Computed values

zinc-blende GaP (F-43m), Ge on P's site, charge 0, spin 1/2, about C1 symmetry, nucleus: P with 4 Ga at 2.36 to 2.38 Å, 3.89 Å from the atom with the most spin by PBEsol on HSE06 geometries (remark: sensitive to the k-mesh; the isotropic part lacks core polarization; in a test radical the isotropic part was over 25% off the all-electron value) -> A_iso(³¹P) 20.8 MHz, dipolar ³¹P hyperfine coupling T (A∥ = A_iso + 2T) 18.0 MHz
zinc-blende InP (F-43m), Sn on In's site next to a vacancy of P, charge +1, spin 1/2, about Cs symmetry, nucleus: P with 3 In at 2.56 to 2.57 Å and 1 Sn at 2.61 Å, 4.91 Å from the atom with the most spin, mean of 2 alike by PBEsol on HSE06 geometries (remark: this charge is never the stable one; the isotropic part lacks core polarization; in a test radical the isotropic part was over 25% off the all-electron value) -> A_iso(³¹P) 120 MHz, dipolar ³¹P hyperfine coupling T (A∥ = A_iso + 2T) 13.9 MHz
sinoite (disilicon dinitride oxide), F-P pair (FO–PSi), charge +1, spin 1/2, about C1 symmetry, nucleus: P with 3 N at 1.64 to 1.65 Å, part of the defect and with the most spin by r²SCAN on HSE06 geometries (remark: the isotropic part lacks core polarization) -> A_iso(³¹P) 1894 MHz, dipolar ³¹P hyperfine coupling T (A∥ = A_iso + 2T) 174 MHz
HfSiO4 (I41/amd), P on Si's site next to P on Si's site, charge -1, spin 1/2, about C1 symmetry, nucleus: P with 4 O at 1.68 to 1.74 Å and 1 P at 2.23 Å, part of the defect and with the most spin by PBEsol on HSE06 geometries (remark: this charge is never the stable one; the isotropic part lacks core polarization; in a test radical the isotropic part was over 25% off the all-electron value) -> A_iso(³¹P) 2572 MHz, dipolar ³¹P hyperfine coupling T (A∥ = A_iso + 2T) 106 MHz